DFT results

TiCrN2 (P-3m1), +0.5% biaxial strain in the (0001) plane
functional: PBEsol
net moment: 0.6 μB per atom

ZnSn5O6 (Cm)
functional: PBE
remark: doubtful
mean electron mass: 0.65 electron masses

monoclinic ZrPtS4 (P2/m)
functional: PBE+D3(BJ)
volume: 20 Å³ per atom

LaPrZn6Si4 (P6/mmm)
functional: PBEsol
lattice constant a: 5.460 Å
lattice constant c: 8.026 Å
density: 6.287 g/cm³
mean distance to the nearest neighbour: 2.648 Å
shortest distance from Zn to its first shell of neighbours: 2.543 Å
longest distance from Zn to its first shell of neighbours: 2.730 Å

Ga5PAs4 (R3m)
functional: TPSS
hole mass (harmonic mean over directions): 0.120 m_e

simple cubic bismuth
functional: PBE
density of states within about 0.2 eV of the Fermi level: 0.591 states/eV per atom
mean Fermi velocity: 15.94 10⁵ m/s

orthorhombic TaNb4N5 (Amm2)
functional: PET-OMat-S (machine-learned potential)
bulk modulus: 321 GPa

cubic Mg2ZrO4 (Fd-3m)
functional: rigid-ion Morse (force field)
lowest optical phonon at the zone centre (negative if imaginary): 143.7 cm⁻¹

triclinic Rb2K2Co3O5 (P-1)
functional: PBE+U
net moment: 0.0 μB per atom

trigonal In8NAs4Sb3 (P3m1)
functional: LDA
volume: 28 Å³ per atom

tetragonal Pt3Ni3Sn2 (P-4m2)
functional: PBEsol
remark: doubtful
density of states within about 0.2 eV of the Fermi level: 0.396 states/eV per atom

monoclinic BiCu2InO4 (P2/m)
functional: PBE
elastic Debye temperature: 271.3 K

monoclinic Cs2SiSe3 (C2/m), [001]–[010] shear strain: +3.6%
functional: HSE06
calculated band gap: 3.1 eV

hexagonal Mn3Co3AsSbP (P-6), pressurized to 2.5 GPa
functional: PBE
volume: 13 Å³ per atom

1T-hafnium diselenide (P-3m1), under biaxial strain of +1.5% in the (0001) plane
functional: LDA
volume: 24 Å³ per atom

CaRuN2 (R3m), on the lattice of PbRuN2
functional: rev-vdW-DF2
mean distance to the nearest neighbour: 1.989 Å
mean distance from the Ca site to its 3 nearest neighbours: 2.200 Å

rhombohedral AgCrSeTe (R3m), under biaxial strain of -3% in the (0001) plane
functional: PBEsol
density of states within about 0.2 eV of the Fermi level: 0.458 states/eV per atom
mean Fermi velocity: 3.859 10⁵ m/s
spin polarisation near the Fermi level: 91.03 %
largest spin moment on one atom: 2.898 μB
energy relative to the unstrained cell: 8.499 meV/atom
mean in-plane stress, positive in tension: -1.365 GPa

tetragonal BaAl2HfO6 (P4/mmm)
functional: PBEsol
hole mass (harmonic mean over directions): 2.137 m_e

anatase TiO2 (I41/amd)
functional: r2SCAN
calculated smallest direct gap: 2.865 eV
expt.: smallest direct gap = 3.5 eV (anatase)

rhombohedral Na2Ti3Cl8 (R-3m)
functional: HSE06
net moment: 0.5 μB per atom

trigonal AuCuI2 (P3m1)
functional: PET-OMat-S (machine-learned potential)
remark: without LO-TO splitting
top optical phonon: 142 cm⁻¹

tetragonal Ta3NbS10 (P4mm), pressurized to 2 GPa
functional: PBE
volume: 33 Å³ per atom

cubic Mg3GaAs (Pm-3m)
functional: RPBE+SOC
calculated band gap: 0.0 eV

monoclinic Zr3Si2O10 (C2/m)
functional: MACE-MPA-0 (machine-learned potential)
lowest optical phonon at the zone centre (negative if imaginary): 51.31 cm⁻¹